{"compound": "gas-phase dissociative electron attachment e⁻ + GaMe2(iPr) → GaMe2⁻ + iPr", "method": "r2SCAN-D4//ωB97X-D3(BJ)", "remark": "not checked against measurements", "0 K thermochemical limit for the reaction [eV]": 1.64}
{"compound": "the gas-phase ion-pair formation e⁻ + AgCl(C2H4) → Ag(C2H4)⁺ + Cl⁻ + e⁻", "method": "r2SCAN-D4//ωB97X-D3(BJ)", "remark": "not checked against measurements", "0 K thermochemical limit for the reaction [eV]": 6.94}
{"compound": "gas-phase dissociative electron attachment e⁻ + AcOEt → OEt⁻ + CH3CO", "system": "parent molecule: ethyl acetate", "method": "PBE0-D3(BJ)//ωB97X-D3(BJ)", "remark": "not checked against measurements", "0 K thermochemical limit for the reaction [eV]": 2.61}
{"compound": "gas-phase ion-pair formation e⁻ + Sb(NMe2) → Sb⁻ + NMe2⁺ + e⁻", "method": "CCSD(T)//ωB97X-D3(BJ)", "remark": "not checked against measurements; a ground state's spin is unsure; the ion is taken intact, though it has a lower isomer", "0 K thermochemical limit for the reaction [eV]": 9.76}
{"compound": "dissociative attachment of an electron to the isolated 1:1 tetrahydrofuran adduct of BBr3 to give the BBr3⁻ anion and free THF", "system": "thf: tetrahydrofuran", "method": "r2SCAN-D4//ωB97X-D3(BJ)", "remark": "not checked against measurements", "0 K thermochemical limit for the reaction [eV]": -0.28}
{"compound": "gas-phase dissociative electron attachment e⁻ + Ge(NMe2)4 → Ge(NMe2)3⁻ + NMe2", "method": "PBE0-D3(BJ)//ωB97X-D3(BJ)", "remark": "not checked against measurements", "0 K thermochemical limit for the reaction [eV]": 1.21}
{"compound": "gas-phase dissociative ionization e⁻ + B(allyl)Me2 → B(allyl)Me + CH3⁺ + 2 e⁻", "method": "r2SCAN-D4//ωB97X-D3(BJ)", "remark": "not checked against measurements", "0 K thermochemical limit for the reaction [eV]": 13.39}
{"compound": "gas-phase ion-pair formation e⁻ + GaMeI → GaMe⁺ + I⁻ + e⁻", "method": "r2SCAN-D4//ωB97X-D3(BJ)", "remark": "not checked against measurements", "0 K thermochemical limit for the reaction [eV]": 6.69}
{"compound": "the gas-phase dissociative ionization e⁻ + HI → I + H⁺ + 2 e⁻", "method": "PBE0-D3(BJ)//ωB97X-D3(BJ)", "remark": "not checked against measurements", "0 K thermochemical limit for the reaction [eV]": 16.57}
{"compound": "electron-impact ion-pair formation from gas-phase SnCl(NH2) yielding SnCl⁺ and NH2⁻", "method": "CCSD(T)//ωB97X-D3(BJ)", "remark": "not checked against measurements", "0 K thermochemical limit for the reaction [eV]": 9.72}
{"compound": "gas-phase ion-pair formation e⁻ + SiH3(CH2SiMe3) → SiH3⁻ + CH2SiMe3⁺ (rearranged) + e⁻", "method": "PBE0-D3(BJ)//ωB97X-D3(BJ)", "remark": "not checked against measurements", "0 K thermochemical limit for the reaction [eV]": 8.70}
{"compound": "electron-impact ion-pair formation from gas-phase IrCl3Br giving IrCl2Br⁺ and Cl⁻", "method": "B2GP-PLYP-D3(BJ)//ωB97X-D3(BJ)", "remark": "not checked against measurements; a ground state's spin is unsure", "0 K thermochemical limit for the reaction [eV]": 7.99}
{"compound": "I-loss channel forming GaBr⁻ in DEA to gaseous GaBrI", "method": "r2SCAN-D4//ωB97X-D3(BJ)", "remark": "not checked against measurements", "0 K thermochemical limit for the reaction [eV]": 0.74}
{"compound": "the gas-phase dissociative ionization e⁻ + LaOBr → LaO + Br⁺ + 2 e⁻", "method": "PBE0-D3(BJ)//ωB97X-D3(BJ)", "remark": "not checked against measurements", "0 K thermochemical limit for the reaction [eV]": 16.05}
{"compound": "gas-phase ion-pair formation e⁻ + MoOCl(OtBu) → MoCl(OtBu)⁺ + O⁻ + e⁻", "method": "ωB97M-V//ωB97X-D3(BJ)", "remark": "not checked against measurements", "0 K thermochemical limit for the reaction [eV]": 12.32}
{"compound": "gas-phase dissociative ionization e⁻ + MoOCl(NEtMe) → MoOCl + NEtMe⁺ (rearranged) + 2 e⁻", "method": "r2SCAN-D4//ωB97X-D3(BJ)", "remark": "not checked against measurements; a ground state's spin is unsure", "0 K thermochemical limit for the reaction [eV]": 8.64}
{"compound": "the gas-phase dissociative electron attachment e⁻ + SnH2Ph → SnHPh + H⁻", "method": "CCSD(T)//ωB97X-D3(BJ)", "remark": "not checked against measurements", "0 K thermochemical limit for the reaction [eV]": 1.17}
{"compound": "electron-impact ion-pair formation from gas-phase SOCl giving SO⁺ and Cl⁻", "method": "CCSD(T)//ωB97X-D3(BJ)", "remark": "not checked against measurements", "0 K thermochemical limit for the reaction [eV]": 8.99}
{"compound": "gas-phase dissociative electron attachment e⁻ + Hf(NH2)(NMe2)2 → Hf(NH2)(NMe2) + NMe2⁻", "method": "B2GP-PLYP-D3(BJ)//ωB97X-D3(BJ)", "remark": "not checked against measurements", "0 K thermochemical limit for the reaction [eV]": 3.36}
{"compound": "gas-phase ion-pair formation e⁻ + In(EtCp)Me → InMe⁺ + EtCp⁻ + e⁻", "method": "ωB97M-V//ωB97X-D3(BJ)", "remark": "not checked against measurements", "0 K thermochemical limit for the reaction [eV]": 6.83}
{"compound": "gas-phase dissociative ionization e⁻ + SeH(OtBu) → Se(OtBu)⁺ + H + 2 e⁻", "method": "ωB97M-V//ωB97X-D3(BJ)", "remark": "not checked against measurements", "0 K thermochemical limit for the reaction [eV]": 11.11}
{"compound": "electron-induced loss of a singly charged bromine cation from gas-phase CClBrI2 leaving neutral CClI2 and 2 free electrons", "method": "r2SCAN-D4//ωB97X-D3(BJ)", "0 K thermochemical limit for the reaction [eV]": 13.83}
{"compound": "gas-phase ion-pair formation e⁻ + As(vinyl)2 → As(vinyl)⁻ + C2H3⁺ + e⁻", "method": "CCSD(T)//ωB97X-D3(BJ)", "remark": "not checked against measurements", "0 K thermochemical limit for the reaction [eV]": 10.60}
{"compound": "gas-phase dissociative electron attachment e⁻ + Te(NMe2)2 → Te(NMe2)⁻ + NMe2", "method": "PBE0-D3(BJ)//ωB97X-D3(BJ)", "remark": "not checked against measurements", "0 K thermochemical limit for the reaction [eV]": 0.11}